First-principles data

manganese(IV) sulfate (Mn(SO$_4$)$_2$) (space group C2/m); r2SCAN+U+rVV10; hydrostatic bulk modulus 17.1 GPa
Ca$_3$Au$_2$Zn (space group Pnma); r2SCAN; resistivity times mean free path along worst axis 38.2 ×10⁻¹⁶ Ω m²